First-principles data

- NiV2O6 (space group P-1): HSE max abs(m) in Ni atomic spheres 1.69 Bohr magnetons
- RbAg2MnCl6 (space group #2): HSE max abs(m) in Mn atomic spheres 4.47 Bohr magnetons, max abs(m) in Ag atomic spheres 0.21 Bohr magnetons, max abs(m) in Cl atomic spheres 0.10 Bohr magnetons